According to r2SCAN, tetragonal ScV2 [I4/mmm] has a magnetization M of 0.00 Bohr magnetons per atom.

At the r2SCAN level, tetragonal HfMn2Pd9 [P4/mmm] shows a magnetization M of 0.00 Bohr magnetons per atom.

According to r2SCAN, Ni3Pd7 [C2/m] has a magnetization M of 0.53 Bohr magnetons per atom.

According to r2SCAN, hexagonal MnSn [P6/mmm] has a magnetization M of 0.00 Bohr magnetons per atom.

At the r2SCAN level, monoclinic CuMg2IrO6 [P2_1/c] shows a magnetization M of 0.00 Bohr magnetons per atom.

According to r2SCAN, orthorhombic LaY2Ni [Cmcm] has a magnetization M of 0.24 Bohr magnetons per atom.

At the r2SCAN level, tetragonal Ta3WRu2 [P4/mmm] shows a magnetization M of 0.05 Bohr magnetons per atom.

At the r2SCAN level, orthorhombic KNiUS3 [Cmcm] shows a magnetization M of 0.17 Bohr magnetons per atom.

According to r2SCAN, hexagonal Ti3Cr2Ge3 [P6_3/mcm] has a magnetization M of 0.00 Bohr magnetons per atom.

According to r2SCAN, trigonal MoMn8Ru3 [P3m1] has a magnetization M of 0.00 Bohr magnetons per atom.

According to r2SCAN+U, cubic K4SrNp3O12 [Im-3m] has a magnetization M of 0.00 Bohr magnetons per atom.

According to r2SCAN, orthorhombic Sr2ZnSi [Amm2] has a magnetization M of 0.06 Bohr magnetons per atom.

At the r2SCAN level, hexagonal YCo2Al3 [P6/mmm] shows a magnetization M of 0.00 Bohr magnetons per atom.

At the r2SCAN+U level, Fr2LiMn3F12 [R-3] shows a magnetization M of 0.67 Bohr magnetons per atom.

At the r2SCAN level, hexagonal La8CoIn3 [P6_3mc] shows a magnetization M of 0.00 Bohr magnetons per atom.

At the r2SCAN level, triclinic RbMnTiS3 [P-1] shows a magnetization M of 0.00 Bohr magnetons per atom.

According to r2SCAN+U, triclinic MgCr2(PO4)2 [P-1] has a magnetization M of 0.00 Bohr magnetons per atom.

At the r2SCAN level, tetragonal HfTiFe2Ir2Al2 [P-4m2] shows a magnetization M of 0.00 Bohr magnetons per atom.

According to r2SCAN, La8RhSb2 [C2/m] has a magnetization M of 0.00 Bohr magnetons per atom.

At the r2SCAN+rVV10 level, rhombohedral K3CePu3Se8 [R-3m] shows a magnetization M of 1.00 Bohr magnetons per atom.

Experimentally, Co0.5Ni0.5 (alloy, fcc, Fm-3m) has a saturation moment per atom of 1.173 μB (298 K). According to r2SCAN, monoclinic CoNi [C2/m] has a magnetization M of 1.29 Bohr magnetons per atom.

At the r2SCAN level, Tl2Mo9S11 [R-3] shows a magnetization M of 0.06 Bohr magnetons per atom.

According to r2SCAN+U, In2NpI4Br2 [C2/m] has a magnetization M of 0.00 Bohr magnetons per atom.

At the r2SCAN level, tetragonal Zr2VAuN [P4/mmm] shows a magnetization M of 0.00 Bohr magnetons per atom.